Calculated properties

- BaZn₂AsSb (#129), (100) face, 7.3 Å slab: mBEEF (remark: doubtful: it includes the strain energy of another functional's geometry) surface energy per unit area 0.4 J/m²
- Na3NbSe4 (I-43m), (001) surface, 14.7 Å film: GGA-PBEsol surface energy per unit area 0.2 J/m²
- MgYPt4Al2 (R-3m), (11-20) surface, 8.6 Å film: HSE06 (remark: doubtful: it includes the strain energy of another functional's geometry) surface energy per unit area 1.5 J/m²
- Ba₂AgO₄ (#139), (001) face, 6.4 Å slab: r²SCAN surface energy per unit area 0.5 J/m²
- ordered In₀.₅Ga₀.₅Sb (#31), (100) face, 11.1 Å slab: GGA-PBEsol surface energy per unit area 0.5 J/m²
- LaPdIn₄ (#63), (110) face, 8.8 Å slab: PET-OMat-S (machine-learned potential) surface energy per unit area 0.7 J/m²
- Ni (nickel) (#166), (0001) face, 12.0 Å slab: HSE06 (remark: doubtful: it includes the strain energy of another functional's geometry) surface energy per unit area 1.4 J/m²; vs measured: Ni (Fm-3m): mean surface energy 2.28 J/m² (crystal-vapor)
- rock-salt PbTe (Fm-3m), (110) surface, 11.4 Å film: r2SCAN+rVV10 (remark: doubtful: it includes the strain energy of another functional's geometry) surface energy per unit area 0.5 J/m²